According to GFN1-xTB (tight binding), tungsten molybdenum sulfide (WMo4S10) (Cm) has a softest optical mode frequency at q = 0 (negative if unstable) of 72.30 1/cm.